trigonal Ga3Al3As2Sb4 (space group P3m1, no. 156) / PET-OMat-S+D3(BJ) (machine-learned potential) / volume per atom 27 Å^3/atom
tetragonal Mg2SnS4 (space group I-42m, no. 121), +2.4% biaxial strain in the (100) plane / LDA / volume per atom 24 Å^3/atom
rhombohedral Hf6NO (space group R-3, no. 148), at 3 GPa / PBEsol / volume per atom 17 Å^3/atom
tetragonal VAgZn6 (space group P4/mmm, no. 123) / PET-MAD-S 1.6 (machine-learned potential) (remark: doubtful: it relaxed to a cell whose proportions differ from the given one's by over 8%) / volume per atom 14 Å^3/atom
orthorhombic Y4Co3Zn (space group Pmm2, no. 25) / r2SCAN (remark: doubtful: it relaxed to a cell whose proportions differ from the given one's by over 8%) / volume per atom 22 Å^3/atom
orthorhombic CTe2 (space group Cmce, no. 64), at 0.5 GPa / rVV10 / volume per atom 31 Å^3/atom
YScAl2N4 (space group I-4m2) / MACE-MPA-0 (machine-learned potential) / volume per atom 11 Å^3/atom
tetragonal Nb2Ga (space group I4/mmm, no. 139) / HSE06 / volume per atom 17 Å^3/atom
monoclinic Sr2LaWO6 (space group C2/m, no. 12) / r2SCAN / volume per atom 15 Å^3/atom
InGaWO6 (space group P-31c) / r2SCAN / volume per atom 11 Å^3/atom
rhombohedral Sr2AuAl (space group R3m, no. 160) / MS-PBEl / volume per atom 37 Å^3/atom
monoclinic CH3F (space group P21/c, no. 14), at 2 GPa / r2SCAN+D3(BJ) (remark: doubtful: the cells may differ in a second way, such as a distortion that only some of them made, so their differences needn't come from the stated change) / volume per atom 7 Å^3/atom